Computed values

Within r2SCAN, the (1-10) Lu3As5O12 surface (P1, triclinic) (same facet, different termination) (remark: perhaps lowered by a distortion) is found to have a surface energy of 1.0 J/m^2.

HfInB (hafnium indium boride) (P-6m2, hexagonal) was studied in r2SCAN+rVV10, where its formation energy per atom equals -0.6 eV/atom.

anti-bixbyite Zn3N2 was studied in HSE06 with spin-orbit coupling where it matters, averaged at 300 K, over all directions, where its average effective mass of holes with the HSE06 hybrid functional equals 1.09 m_e.

Within derived from HSE06, and from the study of doping limits (r2SCAN, against HSE06's band edges), MgSn2O3 (magnesium tin oxide) (Pnma, orthorhombic) is found to have an energy difference between the n-type and p-type doping limits of 1.32 eV.

Within r2SCAN, the (010) surface of HoTaO4 (C2/c) (remark: 4f levels left out) is found to have an E_vac − E_VBM of 8.0 eV.

MgSi4C4O (R3m, rhombohedral) was studied in r2SCAN+rVV10, where its formation energy per atom equals -0.8 eV/atom.

Within r2SCAN+rVV10, B20 CoSi (P213) is found to have a formation energy per atom of -0.5 eV/atom. In the lab, CoSi (P213) shows a formation enthalpy of -24 kcal/mol (FeSi type).

Within r2SCAN, UZrC2 (P4/mmm) is found to have a crystallographic density Dx of 10.27 g cm⁻³, a cohesive energy (E_coh) of 7.20 eV/atom and a D(EF) of 0.581 per eV per atom.